At the r2SCAN meta-GGA level, Cd3Zn2STe4 (Imm2) shows a hole mass (harmonic mean over directions) of 0.259 m_e.

At the optB88-vdW level, Cu2ThBr6 (P-31m) (remark: doubtful) shows a hole mass (harmonic mean over directions) of 1.815 m_e.

At the r2SCAN meta-GGA level, cubic Sr2AlVO6 (Fm-3m, cubic) (remark: doubtful) shows a hole mass (harmonic mean over directions) of 1.101 m_e.

At the DFT-LDA level, Ba3Ca3Bi2SbH3 (R32) shows a hole mass (harmonic mean over directions) of 0.670 m_e, a shear modulus (Hill average) of 18.01 GPa, a Young's modulus (Hill average) of 46.78 GPa, a highest zone-centre vibration of the computed cell of 880.0 cm⁻¹, an energy of mixing from BaCaBiH and BaCaSbH in the P-6m2 structure of 0.461 meV/atom and a Poisson's ratio (Hill average) of 0.298.